Simulation summary

crystal; system; functional; remark; energy of substitutional B relative to the lowest-energy B configuration there [eV]; energy of the B interstitial relative to the lowest-energy B configuration there [eV]
B diffusion along the coincidence interface of Rh(111) with N-terminated wurtzite AlN(000-1); matched at 4:3 surface cells, rotated by 30°, AlN strained by -0.1% and -0.1%; RPBE; "the same calculation in r2SCAN missed its lab check; an idealized interface"; 0.30; 0.00